Computed values

formula	symmetry	system	theory	result
Ga₄AsSb₃	No. 121	tin substitutional on arsenic, 1 in 4	GGA-PBEsol	calculated gap between the highest occupied and lowest unoccupied levels 0.000 eV
CaLaY₂C₈	No. 74	-	PET-OMAD-S (machine-learned potential)	bulk modulus B_0 100 GPa
YCuAl₂	No. 12	neutral aluminum vacancy, 36-atom cell, from the pure elements	GGA-PBEsol	formation energy E_f 2.13 eV
Co₂AuS₄	No. 141	-	optB88-vdW	N(E) within ~0.4 eV of E_F 0.474 states/eV per atom